Calculated properties

Crystal; Symmetry; Functional; Remark; Highest Γ-point phonon frequency [1/cm]
intermetallic HfRuCu4; F-43m, No. 216; PET-OMat-S (machine-learned potential); without LO-TO splitting; 355
Cd4S3Se; I4/mmm; PET-MAD-S 1.6 (machine-learned potential); without LO-TO splitting; 260